| Formula | System | Method | Remark | Result |
|---|---|---|---|---|
| Ge(110), with one H on each top Ge atom | etch step (*Ge)(*GeH)2GeH + Br(g) → (*Ge)(*GeH)2Ge• + HBr(g) (Br• taking H), 1.36 nm² cell | r2SCAN+rVV10 | other bonds change too; the etchant has already bound at the start; the saddle may be that of another motion | zero-point correction to the activation barrier (from the start of the path) -0.02 eV |
| a-SiO2 with free OH at 1.4 per nm² | ligand transfer O* + SiF4 → O-SiF3* + F*, which hands F to a top Si atom (originally bonded to 4 O), 1.45 nm² cell | r2SCAN+rVV10 | one patch of a glass that a learned potential made; the site is in a strained three-membered ring; the surface is metastable, as it has a lower form | ZPE correction to the activation energy from the adsorbed state 0.00 eV; zero-point energy correction to the transition-state energy, relative to the separated reactants 0.03 eV; zero-point correction to the adsorption energy before reaction 0.02 eV; zero-point contribution to the reaction energy, referenced to the separated reactants and taken to the product 0.05 eV |
| OH-terminated α-Al2O3(0001) with a bridging-OH coverage of 15.3 per nm² | reaction (O)2AlEt* + H2O → (O)2Al(OH)* + C2H6 (co-reactant's ligand exchange; following O-H* + AlEt3 → O-AlEt2* + C2H6 and then O-H* + O-AlEt2* → (O)2AlEt* + C2H6; the grafted Al is bonded to two O and one OH of the surface), 1.37 nm² cell | r2SCAN+rVV10 | - | ZPE correction to the activation barrier, relative to the adsorbed state -0.12 eV; zero-point energy correction to the transition-state energy relative to the separated reactants -0.02 eV; zero-point energy correction to the adsorption energy before reaction 0.10 eV; ZPE contribution to the overall reaction energy, with reactants and products both at infinite separation 0.06 eV |